Simulation summary

Br-covered Si(111) with one adatom bound to each topmost Si, etch step (*Si)3SiBr + NH3(g) → (*Si)3Si(NH2) + HBr(g) (NH3 replacing Br), in-plane cell area of 1.15 nm² by HSE06-D3(BJ)//r2SCAN+rVV10 (remark: its k-points omit Γ, so the gap may be too wide) -> calculated gap of the thin slab with its surface states (before the step) 1.71 eV, highest occupied level of the slab (before the step, relative to vacuum) -6.01 eV, lowest unoccupied level of the slab (before the step, relative to vacuum) -4.29 eV, calculated gap of the thin slab with its surface states (after the step, with any gaseous product gone) 1.71 eV, highest occupied level of the slab (after the step, with any gaseous product gone, relative to vacuum) -5.84 eV, lowest unoccupied level of the slab (after the step, with any gaseous product gone, relative to vacuum) -4.13 eV
bare amorphous Al2O3, etch step Cl2(g) → Cl (on 1 Al) + Cl (on 1 O), with the surface's Al-O formed (Cl2 breaking its Cl-Cl bond), 1.11 nm² cell by HSE06-D3(BJ)//r2SCAN+rVV10 (remark: one patch of a glass that a learned potential made) -> calculated gap of the thin slab with its surface states (before the step) 5.36 eV, highest occupied level of the slab (before the step, relative to vacuum) -8.05 eV, lowest unoccupied level of the slab (before the step, relative to vacuum) -2.69 eV, calculated gap of the thin slab with its surface states (at the transition state) 2.82 eV, calculated gap of the thin slab with its surface states (with the products adsorbed) 3.30 eV
clean rutile SnO2(110) surface, etch step NF3(g) → 2 F (each on 1 Sn) + NF (on 1 O) (NF3 breaking its N-F bond), in-plane cell area of 1.29 nm² by r2SCAN+rVV10 (remark: sensitive to the slab's thickness) -> calculated gap of the thin slab with its surface states (before the step) 1.41 eV, calculated gap of the thin slab with its surface states (at the transition state) 1.46 eV, calculated gap of the thin slab with its surface states (with the products adsorbed) 1.37 eV
bromine-passivated Ge(100)-2×1 surface with one bromine atom on each dimer atom, etch step (*Ge)2(*GeBr)GeBr + HF(g) → (*Ge)2GeBrF + *GeHBr (HF breaking the Ge-Ge dimer bond), in-plane cell area of 1.28 nm² by HSE06-D3(BJ)//r2SCAN+rVV10 (remark: its k-points omit Γ, so the gap may be too wide) -> calculated gap of the thin slab with its surface states (before the step) 1.64 eV, highest occupied level of the slab (before the step, relative to vacuum) -6.29 eV, lowest unoccupied level of the slab (before the step, relative to vacuum) -4.66 eV, calculated gap of the thin slab with its surface states (at the transition state) 1.65 eV, calculated gap of the thin slab with its surface states (with the products adsorbed) 1.65 eV
NH2/NH-terminated β-Si3N4(0001) (6.0 NH2/nm², 6.0 NH/nm²), etch step (*N)2(*NH)SiBr + HCl(g) → (*N)2SiBrCl···*NH2 (HCl adding across the Si-N back bond (to *NH)), in-plane cell area of 1.50 nm² by r2SCAN+rVV10 -> calculated gap of the thin slab with its surface states (before the step) 3.93 eV
AlN(000-1) covered with H, neutral Sb atom on N's site, three-quarter H coverage of the outermost atoms, 1.00 nm² cell by r2SCAN+rVV10 (remark: includes a rearrangement of the surface; its k-points omit Γ, so the gap may be too wide) -> calculated gap of the thin slab with its surface states (with Sb in the third atomic layer) 2.40 eV, calculated gap of the thin slab with its surface states (with Sb in the fifth atomic layer) 2.00 eV
Si0.5Ge0.5(100)-(2×1), with one H on each dimer atom, etch step (*Ge)(*Si)(*SiH)GeH + H2O(g) → (*Si)(*SiH)GeH(OH) + *GeH (H2O breaking the Ge-Ge back bond), at the Ge that starts bonded to H at 1.54, Si at 2.40, Si at 2.46 and Ge at 2.44 Å, whose 2.44 Å bond breaks, 1.22 nm² cell by HSE06-D3(BJ)//r2SCAN+rVV10 (remark: its k-points omit Γ, so the gap may be too wide; one random arrangement of the alloy) -> calculated gap of the thin slab with its surface states (before the step) 2.07 eV, highest occupied level of the slab (before the step, relative to vacuum) -5.26 eV, lowest unoccupied level of the slab (before the step, relative to vacuum) -3.19 eV, calculated gap of the thin slab with its surface states (at the transition state) 1.90 eV, calculated gap of the thin slab with its surface states (with the products adsorbed) 2.17 eV
H-covered 4H-SiC(000-1) with one adatom bound to each topmost C, etch step F2(g) → F (on a further H) + F (on the site's neighbour Si), with the surface's C-Si and C-H parted, which frees HF (the first reaction of F2 near the C-Si back bond of (*Si)3CH), in-plane cell area of 0.98 nm² by HSE06-D3(BJ)//r2SCAN+rVV10 (remark: on the hexagonally stacked one of this polytype's two terraces; the path was followed in a higher electronic state) -> calculated gap of the thin slab with its surface states (with the products adsorbed) 1.35 eV
α-cristobalite SiO2(101) with 4.9 single silanols per nm², reaction O-SiH2I* + H2O2 → O-SiHI(OH)* + H2O (oxidant's insertion; following O-H* + SiH2I2 → O-SiH2I* + HI; the grafted Si is bonded to one O of the surface), 1.63 nm² cell by HSE06-D3(BJ)//r2SCAN+rVV10 -> calculated gap of the thin slab with its surface states (before the step) 6.28 eV, highest occupied level of the slab (before the step, relative to vacuum) -7.59 eV, lowest unoccupied level of the slab (before the step, relative to vacuum) -1.31 eV
bare In0.5Ga0.5As(110), etch step *AsH + HF(g) → F (on 1 Ga) + *AsH-H (HF splitting its H-F bond; once the site has reacted with 1 HF), 1.46 nm² cell by r2SCAN+rVV10 (remark: its k-points omit Γ, so the gap may be too wide; the alloy is an ordered stand-in) -> calculated gap of the thin slab with its surface states (before the step) 1.65 eV, calculated gap of the thin slab with its surface states (with the products adsorbed) 1.63 eV